TiW3O8 (titanium tungsten oxide) (space group Pm, monoclinic) (temperature: 300, grain: 50, mass of: Ti, mass: 183.8) was studied in Boltzmann equation in r²SCAN+U, with Ti's mass set to 183.8, where its directionally averaged κL (300 K, 50 nm grains, r²SCAN+U phonon BTE, one element's mass modified) equals 2.77 W/m·K.